First-principles data

[PBE0@PBE] Cs2S3 (dicesium trisulfide) (Cmc21), on the lattice of Cs2Se3: calculated band gap E_g = 3.18 eV
[WC] ordered Si0.5Sn0.5 (P63mc) (remark: doubtful: the gap is so narrow that the bands may be crossed or inverted): calculated band gap E_g = 0.11 eV
[PBE] CdPbS2 (P3m1): calculated band gap E_g = 1.26 eV
[r2SCAN] ZrTaPtZn (P4mm): calculated band gap E_g = 0.00 eV
[LDA (VWN)] ZrSnSr2O6 (Fm-3m): calculated band gap E_g = 4.08 eV
[PBEsol] Zr2HfGeO8 (P2/m): calculated band gap E_g = 1.84 eV
[PBE+D3(BJ)] Ba2H3NO6 (P-62m), +2% uniaxial strain along [0001]: calculated band gap E_g = 2.83 eV
[PBEsol] Sn2TiS4Se2 (P3m1) (remark: doubtful: the gap is so narrow that the bands may be crossed or inverted): calculated band gap E_g = 0.07 eV
[HSE06@PBE] GaNbO4 (gallium orthoniobate) (Cmmm): calculated band gap E_g = 3.47 eV
[LDA] Sn7GeO8 (Cm): calculated band gap E_g = 1.08 eV
[r2SCAN+rVV10] Sb2Se3 (diantimony triselenide) (C2/m): calculated band gap E_g = 0.35 eV [observed: Sb2Se3 (Pnma): band gap = 1.2 eV (300 K)]
[HSE06] rutile VO2 (P42/mnm): calculated band gap E_g = 0.00 eV [observed: VO2 (monoclinic, P21/c): band gap = 0.7 eV (low-temperature semiconducting phase)]